Computed values

crystal, space group, case, functional, remark, result
ScInZnSe3, P21/m, "(001) surface, 9.7 Å film", r2SCAN meta-GGA, -, average nearest-neighbor distance ⟨dNN⟩ 2.618 angstrom; distance between the top and bottom atomic planes of the slab 7.719 angstrom; minimum nearest-neighbour distance 2.414 angstrom
Hf2Au2In, P42/mnm, "(101) surface, 10.2 Å film", HISS, doubtful: it includes the strain energy of another functional's geometry, surface formation energy 1.6 J/m²
In5CuPd6, C2/m, "neutral Cu-on-In antisite defect (Cu_In) (site 1 of 3), 24-atom cell", r2SCAN meta-GGA, -, electronic DOS in a window of about ±0.4 eV centered on the Fermi energy 0.363 states/eV per atom
SrSbO2Cl, P21/m, "(010) surface, 12.5 Å film", r2SCAN meta-GGA, -, ionization energy 5.5 eV
Sn3InRh4La2, P-4m2, "neutral In-on-Sn antisite defect (In_Sn) (4-fold site), 30-atom cell", r2SCAN meta-GGA, -, electronic DOS in a window of about ±0.4 eV centered on the Fermi energy 0.695 states/eV per atom
AgAl7, R-3m, "(11-20) surface, 7.2 Å film", r²SCAN+D3(BJ)-ATM, -, surface formation energy 1.2 J/m²
ZnNi8Co2(1 0 0) surface, C2/m, 18.2 Å film, DFT (PBEsol), -, average nearest-neighbor distance ⟨dNN⟩ 2.403 angstrom; distance between the top and bottom atomic planes of the slab 17.35 angstrom; minimum nearest-neighbour distance 2.306 angstrom
Ag2CaSr, -, "(110) film, about 11 Å thick", DFT (PBEsol), -, theoretical bandgap energy 0.0 eV
wolframite-type TaInO4, -, "Cu-on-Ta substitution (Cu_Ta), 1 in 4", PET-OMat-S (machine-learned potential), -, substitution energy 11.9 eV
Ti2C, I41/amd, "Cu substituting for Ti, 1 in 16", DFT (PBEsol), -, electronic DOS in a window of about ±0.4 eV centered on the Fermi energy 0.655 states/eV per atom
Sc4Hf3TaN8, R-3m, "O substituting for N (next to 3 Hf and 3 Sc), 1 in 16", r2SCAN meta-GGA, -, electronic DOS in a window of about ±0.4 eV centered on the Fermi energy 0.252 states/eV per atom
D022 TaPd3, I4/mmm, "Au substituting for Pd (site 2 of 2), 1 in 27", HSE06 hybrid DFT, -, electronic DOS in a window of about ±0.4 eV centered on the Fermi energy 0.277 states/eV per atom
Ru5Co7, P3m1, "Ni substituting for Ru (site 4 of 5), 20% Ni", optB86b-vdW, -, electronic DOS in a window of about ±0.4 eV centered on the Fermi energy 1.225 states/eV per atom; spin polarisation near the Fermi level -15.52 %; cell spin magnetic moment 8.941 μ_B; largest atomic spin magnetic moment 1.600 μ_B
Ca2PbSnO6, P21/c, "(010) surface, 5.8 Å film", r2SCAN meta-GGA, -, surface formation energy 1.2 J/m²
ZrPtSi2, Cmcm, "(001) surface, 7.8 Å film", HISS, doubtful: it includes the strain energy of another functional's geometry, surface formation energy 1.8 J/m²
Ta2CN(1 1 0) surface, Cmc2_1, 4.1 Å film, HSE03, -, theoretical bandgap energy 0.0 eV
Hf5CN4(1 1 0) surface, C2/m, 9.1 Å film, DFT (PBEsol), -, surface formation energy 3.0 J/m²
Cu3PS4, P-43m, "neutral P vacancy (V_P), 32-atom cell", r2SCAN meta-GGA, -, electronic DOS in a window of about ±0.4 eV centered on the Fermi energy 0.539 states/eV per atom
InBa2(1 0 0) surface, Pnma, 11.7 Å film, DFT (PBEsol), -, surface formation energy 0.4 J/m²
Ba3As2S8, P-3m1, -, LAK, -, theoretical bandgap energy 1.9 eV
Ag8Au3, -, "(100) film, about 9 Å thick ({510} on the underlying cubic axes), with Zn for the outermost Ag", DFT (PBEsol), -, electronic DOS in a window of about ±0.2 eV centered on the Fermi energy 0.291 states/eV per atom
ZnIn2GeO6, C2/m, "neutral Ge-on-In antisite, 40-atom cell, from the pure elements", OFR2, doubtful: it includes the strain energy of another functional's geometry, defect formation energy 1.6 eV
SnTa4C2As, P-6m2, "neutral C vacancy (V_C), 32-atom cell, from the pure elements", DFT (PBEsol), -, defect formation energy 1.8 eV
HgCd3S4, P1, "neutral Cd vacancy (V_Cd) (site 6 of 6), 32-atom cell, from the pure elements", r²SCAN+D3(BJ)+SOC, doubtful: it includes the strain energy of another functional's geometry, defect formation energy 4.5 eV